Ge₂Ru in I4/mcm; PBEsol; single-crystal elastic constant C33 302.9 GPa; single-crystal elastic constant C44 79.65 GPa; highest Gamma-point phonon wavenumber of the calculated cell 290.0 1/cm; polarization-averaged intraband plasma energy 5.915 eV; basal-plane Drude plasma energy ħω_p 6.138 eV; intraband plasma energy for polarisation parallel to the c axis 5.441 eV
Ge₂MoTi₂Zr in P4mm; PBEsol; single-crystal elastic constant C33 308.4 GPa; single-crystal elastic constant C44 74.08 GPa; polarization-averaged intraband plasma energy 3.677 eV; basal-plane Drude plasma energy ħω_p 4.142 eV; intraband plasma energy for polarisation parallel to the c axis 2.499 eV; directionally averaged resistivity–mean free path product 13.70 10⁻¹⁶ Ω m²
CoPtSi₄ in R-3m; PBEsol; single-crystal elastic constant C33 264.5 GPa; single-crystal elastic constant C44 52.85 GPa; polarization-averaged intraband plasma energy 4.964 eV; basal-plane Drude plasma energy ħω_p 5.196 eV; intraband plasma energy for polarisation parallel to the c axis 4.464 eV; directionally averaged resistivity–mean free path product 17.17 10⁻¹⁶ Ω m²
Cs2SrMgBi2 in P-4m2; HSE06; single-crystal elastic constant C33 22.87 GPa; single-crystal elastic constant C44 5.84 GPa; Poisson's ratio (Hill) 0.270; polycrystalline longitudinal elastic wave velocity v_l 2.352 km/s; speed of sound (shear waves, polycrystal) 1.321 km/s; θ_D^el 123.6 K
AuCaPbZn₂ in I4mm; PBEsol; single-crystal elastic constant C33 90.56 GPa; single-crystal elastic constant C44 22.42 GPa; Poisson's ratio (Hill) 0.388
InSe₂Y in R3m; PBEsol (remark: doubtful: it relaxed to a cell whose proportions differ from the given one's by over 8%); single-crystal elastic constant C33 82.90 GPa; single-crystal elastic constant C44 20.08 GPa; Poisson's ratio (Hill) 0.281; polycrystalline longitudinal elastic wave velocity v_l 3.558 km/s; speed of sound (shear waves, polycrystal) 1.963 km/s; θ_D^el 216.2 K
AsISn₂ in R-3m; PBEsol; single-crystal elastic constant C33 58.29 GPa; single-crystal elastic constant C44 30.71 GPa; Poisson's ratio (Hill) 0.287; polycrystalline longitudinal elastic wave velocity v_l 3.393 km/s; speed of sound (shear waves, polycrystal) 1.856 km/s; θ_D^el 196.0 K
B₂Ir₃Sr in P6/mmm; SG4; single-crystal elastic constant C33 487.9 GPa; single-crystal elastic constant C44 134.3 GPa; Poisson's ratio (Hill) 0.257; polycrystalline longitudinal elastic wave velocity v_l 5.524 km/s; speed of sound (shear waves, polycrystal) 3.159 km/s; θ_D^el 438.7 K
AsBiCdO₆Sr in R3; PBEsol; single-crystal elastic constant C33 201.4 GPa; single-crystal elastic constant C44 50.35 GPa; Poisson's ratio (Hill) 0.317; polycrystalline longitudinal elastic wave velocity v_l 5.402 km/s; speed of sound (shear waves, polycrystal) 2.797 km/s; θ_D^el 395.4 K
MgZnSe2 in R-3m; PBEsol; single-crystal elastic constant C33 133.3 GPa; single-crystal elastic constant C44 33.57 GPa; Poisson's ratio (Hill) 0.291; polycrystalline longitudinal elastic wave velocity v_l 4.755 km/s; speed of sound (shear waves, polycrystal) 2.580 km/s; θ_D^el 319.6 K
Ti4TaC4 in I4/m; PBEsol; single-crystal elastic constant C33 489.4 GPa; single-crystal elastic constant C44 135.8 GPa; Poisson's ratio (Hill) 0.216; polycrystalline longitudinal elastic wave velocity v_l 8.053 km/s; speed of sound (shear waves, polycrystal) 4.849 km/s; θ_D^el 713.9 K
B₆Ge in R-3m; HSE06; single-crystal elastic constant C33 263.3 GPa; single-crystal elastic constant C44 56.49 GPa; Poisson's ratio (Hill) 0.259; polycrystalline longitudinal elastic wave velocity v_l 9.331 km/s; speed of sound (shear waves, polycrystal) 5.321 km/s; θ_D^el 832.0 K
barium hexafluoridoplatinate(IV) in R-3m; LDA; single-crystal elastic constant C33 169.9 GPa; single-crystal elastic constant C44 19.80 GPa; Poisson's ratio (Hill) 0.347; polycrystalline longitudinal elastic wave velocity v_l 4.345 km/s; speed of sound (shear waves, polycrystal) 2.102 km/s; θ_D^el 296.6 K
MoNi₂TiZn₂ in P-3m1; HSE06; single-crystal elastic constant C33 395.2 GPa; single-crystal elastic constant C44 56.86 GPa; Poisson's ratio (Hill) 0.292; polycrystalline longitudinal elastic wave velocity v_l 5.881 km/s; speed of sound (shear waves, polycrystal) 3.185 km/s; θ_D^el 450.1 K
CsK₂NbO₄ in I-4; PBEsol; single-crystal elastic constant C33 50.81 GPa; single-crystal elastic constant C44 9.32 GPa; Poisson's ratio (Hill) 0.370; polycrystalline longitudinal elastic wave velocity v_l 3.620 km/s; speed of sound (shear waves, polycrystal) 1.642 km/s; θ_D^el 193.8 K
AlP3 in R-3m; PBEsol; single-crystal elastic constant C33 110.7 GPa; single-crystal elastic constant C44 29.93 GPa; Poisson's ratio (Hill) 0.280; polycrystalline longitudinal elastic wave velocity v_l 6.682 km/s; speed of sound (shear waves, polycrystal) 3.694 km/s; θ_D^el 481.3 K